Simulation summary

PBEsol+DMFT gives CoPdNi2 in R3m a largest long-lived d-shell local moment in the paramagnetic state of 1.220 μB, a highest instantaneous on-site magnetic moment of the d electrons of 1.763 μB and a mass enhancement factor of 2.669. PBEsol gives Sr2CuZn in R3m (under uniaxial strain of +3.6% in the [11-20] direction) a theoretical bandgap energy of 0.00 eV.